{"compound": "amorphous InGaZnO₄ with an O vacancy, quenched at a rate of 3 K/ps", "system": "model 3 (168 atoms/cell)", "method": "HSE06", "remark": "a learned potential made the glass; not checked against measurements; the RPA puts such levels lower in energy", "thermodynamic (+2/0) level measured downwards from the conduction band minimum, with the site optimized separately for each charge state [eV]": -0.15}